DFT results

According to DFT-r2SCAN, MgHf2O5 [Cmcm] has an electron-phonon contribution to the band gap temperature coefficient at 300 K (fixed lattice) of -0.88 meV/K, a band gap ZPR at fixed lattice parameters of -516 meV and an electron-phonon renormalization of the band gap at 300 K (fixed lattice) of -662 meV.